Computed values

| Crystal | Space group | System | Method | Calculated energy gap [eV] |
|---|---|---|---|---|
| (001)-oriented BaAuGa surface | P2$_{1}$3, no. 198 | t$_{film}$ = 10.4 Å | r²SCAN+SOC | 0.00 |